Calculated properties

* dititanium carbide [No. 166]: HSE06 (remark: doubtful: it includes the strain energy of another functional's geometry) formation energy -0.77 eV per atom
* BaZn2Sb [No. 99]: PBEsol formation energy -0.21 eV per atom